First-principles data

[HISS] Si on Zn's site with added H near the interface of amorphous Al2O3 on ZnO(11-20), 2.4 Å from interface 1 on the ZnO side (remark: one site in one model; shallow levels aren't counted): charge state stable throughout the band gap of ZnO = 3 e